DFT results

RuGaMnO6 in No. 102
functional: r2SCAN+U
D(E_F): 0.079 per eV per atom

Sn3AlCa4 in No. 25
functional: r2SCAN meta-GGA
D(E_F): 0.25 per eV per atom